crystal & system & method & remark & result \\
\hline
underdense amorphous InGaZnO4 of density 4.75 g/cm³ & Zn atom (bonded to 4 O at 1.90 to 2.10 Å), defect-free, melt-quenched sample 4 & r2SCAN meta-GGA & such values missed their lab check; a learned potential made the glass & quadrupole coupling C_Q of ⁶⁷Zn 16.1 MHz; field-gradient asymmetry η 0.89 \\
a-InGaZnO (In:Ga:Zn = 4:2:3) & Zn atom (with a share of the trapped electrons; neighbours O at 1.96, 1.96 and 2.05 Å; nearest metal In at 2.74 Å; 2.91 Å from the defect) at interstitial H (charge -1; as a hydroxyl; nearest metals Zn at 2.3 Å, Ga at 2.5 Å, Zn at 2.6 Å, In at 2.8 Å and Zn at 2.9 Å) & LAK on r2SCAN geometries & such values missed their lab check; a learned potential made the glass; it may ionize in a larger cell; metals trap two of the electrons, and in HSE06 such forms are almost never as stable as charge +1; includes a lasting rearrangement of the glass & quadrupole coupling C_Q of ⁶⁷Zn -14.2 MHz; field-gradient asymmetry η 0.28 \\
a-InGaZnO (In:Ga:Zn = 3:1:2) & Zn atom (bonded to 4 O at 1.97 to 2.05 Å), defect-free, melt-quenched sample 2 & r2SCAN meta-GGA & such values missed their lab check; a learned potential made the glass & quadrupole coupling C_Q of ⁶⁷Zn 16.3 MHz; field-gradient asymmetry η 0.86 \\
a-InGaZnO (In:Ga:Zn = 2:1:1) & Zn atom (bonded to 4 O; 3.59 Å from the defect) at an O vacancy (charge 0; the missing O was bonded to 3 In and 1 Zn; nearest metals Zn at 1.7 Å, In at 2.1 Å, In at 2.1 Å, In at 2.6 Å and In at 3.5 Å) & HSE06 on r2SCAN geometries & such values missed their lab check; a learned potential made the glass & quadrupole coupling C_Q of ⁶⁷Zn 26.1 MHz \\
amorphous In-Ga-Zn oxide (In:Ga:Zn = 1:3:6) & Zn atom (bonded to 4 O at 1.92 to 2.03 Å), defect-free, quenched sample 4 & r2SCAN with semicore states & such values missed their lab check; a learned potential made the glass & quadrupole coupling C_Q of ⁶⁷Zn 16.3 MHz \\
amorphous In-Ga-Zn oxide (In:Ga:Zn = 1:1:2) & Zn atom (neighbours O at 1.98, 1.98 and 2.02 Å; H at 1.61 Å; nearest metal Zn at 2.94 Å; 1.61 Å from the defect) at an O vacancy holding one H (charge -1; as H on metal; the missing O was bonded to 1 In, 1 Ga and 2 Zn; nearest metals Zn at 2.1 Å, In at 2.3 Å, Zn at 2.3 Å, Ga at 2.5 Å and Ga at 3.4 Å) & LAK on r2SCAN geometries & such values missed their lab check; a learned potential made the glass; metals trap two of the electrons, and in HSE06 such forms are almost never as stable as charge +1; includes a lasting rearrangement of the glass & quadrupole coupling C_Q of ⁶⁷Zn -17.5 MHz; field-gradient asymmetry η 0.22 \\
gallium zinc oxide (amorphous, 1 Ga per 5 Zn) & Zn atom (bonded to 4 O at 1.93 to 2.04 Å) (the higher in coupling of 2 such), defect-free, melt-quenched sample 2 & r2SCAN with semicore states & such values missed their lab check; a learned potential made the glass & quadrupole coupling C_Q of ⁶⁷Zn 23.8 MHz \\
a-InGaZnO (In:Ga:Zn = 4:1:1) & Zn atom (with a share of the trapped electrons; neighbours O at 1.93, 1.94 and 2.15 Å; nearest metal In at 2.64 Å; 1.76 Å from the defect) at an O vacancy holding one H (charge -1; as H on metal; the missing O was bonded to 2 In, 1 Ga and 1 Zn; nearest metals Zn at 1.8 Å, In at 1.8 Å, Zn at 2.5 Å, In at 2.7 Å and In at 3.5 Å) & HSE06 on r2SCAN geometries & such values missed their lab check; a learned potential made the glass; it may ionize in a larger cell; metals trap two of the electrons, and in HSE06 such forms are almost never as stable as charge +1 & quadrupole coupling C_Q of ⁶⁷Zn 24.6 MHz; field-gradient asymmetry η 0.32 \\
indium zinc oxide (amorphous, 1 In per 3 Zn) & Zn atom (bonded to 3 O at 1.87 to 1.91 Å), defect-free, melt-quenched sample 3 & r2SCAN with semicore states & such values missed their lab check; a learned potential made the glass & quadrupole coupling C_Q of ⁶⁷Zn 52.1 MHz \\
a-InGaZnO (In:Ga:Zn = 1:3:2) & Zn atom (bonded to 4 O; to 5 O without the defect; 3.04 Å from the defect) at interstitial H (charge +1; as a hydroxyl; nearest metals Zn at 2.4 Å, Zn at 2.5 Å, In at 2.6 Å, Zn at 2.7 Å and Zn at 3.0 Å) & r2SCAN meta-GGA & such values missed their lab check; a learned potential made the glass & quadrupole coupling C_Q of ⁶⁷Zn -28.7 MHz; field-gradient asymmetry η 0.28 \\
a-InGaZnO (In:Ga:Zn = 2:2:1) & Zn atom (bonded to 4 O; 3.08 Å from the defect) at interstitial H (charge +1; as a hydroxyl; nearest metals Zn at 2.3 Å, Zn at 2.5 Å, In at 2.7 Å, Ga at 2.9 Å and Ga at 3.0 Å) & r2SCAN meta-GGA & such values missed their lab check; a learned potential made the glass; includes a lasting rearrangement of the glass & quadrupole coupling C_Q of ⁶⁷Zn -20.6 MHz; field-gradient asymmetry η 0.26 \\
a-InGaZnO (In:Ga:Zn = 1:1:4) & Zn atom (bonded to 4 O; 2.51 Å from the defect) at interstitial H (charge -1; as H on metal; nearest metals Zn at 1.7 Å, In at 1.9 Å, Zn at 2.5 Å, In at 2.9 Å and Zn at 3.2 Å) & r2SCAN meta-GGA & such values missed their lab check; a learned potential made the glass; usually not the lowest form at this charge & quadrupole coupling C_Q of ⁶⁷Zn -17.1 MHz; field-gradient asymmetry η 0.22 \\
a-InGaZnO (In:Ga:Zn = 1:2:1) & Zn atom (bonded to 4 O and 1 H; to 4 O without the defect; 2.05 Å from the defect) at interstitial H (charge -1; as H on metal; nearest metals Ga at 1.6 Å, Zn at 2.1 Å, Ga at 2.7 Å, Ga at 3.1 Å and Ga at 3.2 Å) & HSE06 on r2SCAN geometries & such values missed their lab check; a learned potential made the glass; usually not the lowest form at this charge; includes a lasting rearrangement of the glass & quadrupole coupling C_Q of ⁶⁷Zn 30.4 MHz \\
indium zinc oxide (amorphous, 1 In per 5 Zn) & Zn atom (bonded to 5 O; 3.49 Å from the defect) at an O vacancy (charge 0; the missing O was bonded to 3 In and 2 Zn; nearest metals In at 1.5 Å, Zn at 2.2 Å, Zn at 2.3 Å, In at 2.6 Å and In at 2.6 Å) & HSE06 on r2SCAN geometries & such values missed their lab check; a learned potential made the glass & quadrupole coupling C_Q of ⁶⁷Zn 13.1 MHz \\
a-InGaZnO (In:Ga:Zn = 2:1:2) & Zn atom (bonded to 4 O and 1 H; to 4 O without the defect; 2.03 Å from the defect) at an O vacancy holding one H (charge +1; as H on metal; the missing O was bonded to 2 Ga and 1 Zn; nearest metals Ga at 1.8 Å, Zn at 2.1 Å, Ga at 2.3 Å, Zn at 2.9 Å and In at 3.2 Å) & LAK on r2SCAN geometries & such values missed their lab check; a learned potential made the glass & quadrupole coupling C_Q of ⁶⁷Zn 40.8 MHz \\
a-InGaZnO (In:Ga:Zn = 5:1:6) & Zn atom (bonded to 5 O at 1.97 to 2.34 Å), defect-free, melt-quenched sample 1 & HSE06 on r2SCAN geometries & such values missed their lab check; a learned potential made the glass & quadrupole coupling C_Q of ⁶⁷Zn 16.6 MHz \\
a-InGaZnO (In:Ga:Zn = 5:1:3) & Zn atom (bonded to 4 O at 1.93 to 2.01 Å), defect-free, melt-quenched sample 4 & LAK on r2SCAN geometries & such values missed their lab check; a learned potential made the glass; the sign means little, as η is near 1 & quadrupole coupling C_Q of ⁶⁷Zn 13.3 MHz \\